DFT results

Crystal  Symmetry  System  Functional  Nf↑ − Nf↓ in the atom's PAW sphere [electrons]
ordered Hf0.5Zr0.5O2  Pc  N–N complex (N_O–N_O), polar orthorhombic phase, Hf and Zr in alternate (001) planes, charge +1, spin 1/2, on the O site with 1 Hf and 2 Zr at a mean 2.11 Å and the O site with 1 Hf and 2 Zr at a mean 2.11 Å, about C1 symmetry, nucleus: Zr with 6 O at 2.11 to 2.34 Å and 1 N at 2.19 Å, 3.03 Å from the atom with the most spin  HSE06  0.001